DFT results

| Formula | Symmetry | Case | Method | Remark | Result |
|---|---|---|---|---|---|
| B6C | Cmcm | - | r²SCAN+rVV10//rev-vdW-DF2 | not checked against measurements | harmonic free energy of formation at 200 °C -0.048 eV/atom; harmonic free energy of formation at 300 °C -0.048 eV/atom; harmonic free energy of formation at 400 °C -0.049 eV/atom |
| reactant complex of the gas-phase ligand exchange MoH2Cp2 + Al(CH3)3 → MoH(CH3)Cp2 + AlH(CH3)2 | - | calculated as a singlet | r²SCAN-D4//ωB97X-D3(BJ) | not checked against measurements | enthalpy at 298 K relative to the separated reactants -69.7 kJ/mol |
| gas-phase reaction Cd(NEt2)2 → Cd(NHEt)(NEt2) + C2H4 | - | - | PBE0-D3(BJ) | not checked against measurements; a lower saddle may have been missed | activation enthalpy at 298 K (one step) 240.4 kJ/mol; activation entropy at 298 K and 1 bar (one step) -1 J/(mol K) |
| NbF₅* + SiH₃* → NbF₄* + SiH₃F* step on the (101̄2) surface of NbSi₂ with Si termination | - | - | rev-vdW-DF2 | the saddle is only one stage's, and another may be higher; a lower path, on which other bonds change too, may exist; DFT didn't follow the whole path | Nb-F distance in the transition state (breaking bond) 2.03 Å; F-Si distance in the transition state (forming bond) 2.12 Å; magnitude of the transition state's imaginary frequency (rigid slab) 129 cm-1; net Bader charge on the adsorbate in the transition state -1.05 e; zero-point correction to the forward barrier 0.01 eV |
| As in place of one Si atom in the top plane of the Ru/Si-terminated CsCl-type RuSi(110) surface | - | - | rev-vdW-DF2 | - | height of As above the clean surface's top atoms 0.60 Å; displacement of As from the lattice site 0.60 Å; distance from As to the nearest Ru 2.61 Å; distance from As to the nearest Si 2.99 Å; Bader charge of As -0.05 e; largest displacement of a host atom 0.07 Å |
| Ir(111) slab with a p(2×2) array of O adatoms in threefold fcc positions (¼ monolayer) | - | surface Ir atom (bonded to 9 Ir, and to Al of the adsorbate; 1.2 Å below the adsorbate-free surface's top heavy atom) beside reacted AlMe2(OiPr) (split into C4H10AlO (on Ir and O) and CH3 (on O)), 0.98 nm⁻² coverage | r²SCAN ΔSCF on r²SCAN+rVV10 geometries | its lab check passed, but had no case like this; other products may be lower | core-level Ir 4f7/2 binding energy (from the Fermi level, calibrated to one measured line) 60.10 eV; core-level Ir 4f7/2 binding-energy shift (relative to the substrate's own line) -0.71 eV; initial-state part of the Ir 4f7/2 shift (relative to the substrate's own line) -0.82 eV; final-state (screening) part of the Ir 4f7/2 shift (relative to the substrate's own line) 0.11 eV |
| product complex of the gas-phase reaction Hf(CH3)2Cp2 + SiCl(OSiH3)3 → Hf(CH3)Cp2Cl + Si(CH3)(OSiH3)3 | - | singlet; second reactant: a molecular model of a chloride; surface modeled: silica | PBE0-D3(BJ)//ωB97X-D3(BJ) | not checked against measurements | enthalpy at 298 K relative to the separated reactants -144.9 kJ/mol |
| polar orthorhombic (Pca21) HfO2 with Ti on 6.25% of the cation sites | - | (111) film at -3% biaxial strain, one quasi-random Hf30Ti2O64 cell, single domain, axis 1 the long one and 3 along the polarization as counted from fluorite | r²SCAN+rVV10 | not checked against measurements | elastic constant C11 478 GPa; elastic constant C22 437 GPa; elastic constant C33 402 GPa; elastic constant C23 146 GPa; elastic constant C13 150 GPa; elastic constant C12 202 GPa |
| zinc-blende GeSi | F-43m | B on Si's site, ordered model, charge -1, no free-carrier scattering, 1e20 defects/cm³ | r²SCAN + T-matrix and Boltzmann transport | this method missed its lab check on dopants that give free carriers; the real, disordered material conducts heat much less well | lattice thermal conductivity at 300 K (free paths limited by boundaries to 20 nm) 9.21 W/(m K); lattice thermal conductivity at 300 K (free paths limited by boundaries to 100 nm) 23.0 W/(m K); lattice thermal conductivity at 300 K (free paths limited by boundaries to 1000 nm) 54.6 W/(m K) |
| MoOI₃(a) → MoOI₂(a) + I(a) on the Si-terminated (112) face of the tetragonal polymorph of MoSi₂ | - | - | harmonic transition-state theory on optB88-vdW//rev-vdW-DF2 | the same calculation in rev-vdW-DF2 missed its lab check on barriers; the saddle has no imaginary mode on a rigid slab; the barrier may be too low, as DFT didn't follow the whole path | log10 of the forward rate constant in s⁻¹ (200 °C) 8.8; log10 of the forward rate constant in s⁻¹ (300 °C) 9.4; log10 of the forward rate constant in s⁻¹ (400 °C) 9.8; log10 of the backward rate constant in s⁻¹ (300 °C, per site at unit coverages) 5.4 |
| the gas-phase dissociation Fe(CO)3(N2)⁺ → Fe(CO)3⁺ + N2 | - | - | ωB97M-V//ωB97X-D3(BJ) | not checked against measurements; far from the other functionals; a ground state's spin is unsure | dissociation energy at 0 K 0.67 eV |
| gas-phase reaction Al(iPr-amd)Cl2 → AlHCl2 + CH3CH(CH3)NC(CH3)NC(CH3)CH3 | - | iPr-amd: N,N'-diisopropylacetamidinate | PBE0-D3(BJ) | a bond opens before this saddle, over an unknown barrier | magnitude of the transition state's imaginary frequency 380 cm-1; C-H distance in the transition state (breaking bond) 1.768 Å; Al-N distance in the transition state (breaking bond) 3.035 Å; Al-H distance in the transition state (forming bond) 1.622 Å |